[rev-vdW-DF2] reaction Rh(cod)(Cp)* + O* → Rh(cod)* + cyclo[CH(O)CHCHCHCH]* on Rh(111) precovered with 7.6 O per nm², 1.57 nm² cell, cod: 1,5-cyclooctadiene (remark: this method missed its lab check on clean surfaces' barriers; the layer rearranges into a higher form than its reference, and a lower one may exist; the barrier may be too high, as the path starts above the reactants' lowest state; the search may have missed a lower arrangement of the layer; the barrier may be too low, as DFT didn't follow the whole path; the path may rise further; only an estimate, as no saddle converged): activation energy relative to the separately adsorbed reactants = 1.80 eV